- beta-trisilicon tetranitride, Cr incorporated on the Si sublattice, charge +1, spin 1/2, about Cs symmetry, nucleus: N with 2 Si at 1.76 to 1.77 Å and 1 Cr at 1.77 Å, 1.77 Å from the atom with the most spin, mean of 3 alike: DD-PBE0 on HSE06 geometries ¹⁴N isotropic hyperfine coupling constant -9.56 MHz, ¹⁴N dipolar HFCC A_dip (A∥ = A_iso + 2A_dip) -3.54 MHz, CQ(¹⁴N) -0.53 MHz, Voronoi atomic spin population ρ -0.070 electrons